CrCuMn₂O₄F₄ (space group No. 71) by r2SCAN+rVV10 => average distance from Cr to its 4 nearest neighbors 1.917 Å
Cu₄CrFeSi₂Se₈ (space group No. 38) by DFT-r2SCAN => average distance from Cr to its 4 nearest neighbors 2.521 Å